First-principles data

Na2La2Ti3O10 [I4/mmm] by r²SCAN -> C11 283 GPa, C12 71.7 GPa, C13 89.2 GPa, C33 173 GPa, C44 50.0 GPa, C66 92.6 GPa